compound	case	functional	remark	oxygen 1s electron binding energy below the Fermi level after calibration against a single experimental peak [eV]
Mo(110)-(2×1)-O (θ = 1/2, 3-fold hollow sites)	O atom (in CH3O3S; bonded to S, and to 2 Mo of the surface) of reacted MeSO3H (split into CH3O3S (on Mo) and H (on O)), coverage 0.89 × 10¹⁴ cm⁻²	PBEsol ΔSCF on r²SCAN+rVV10 geometries	its lab check passed, but had no case like this; other products may be lower	532.62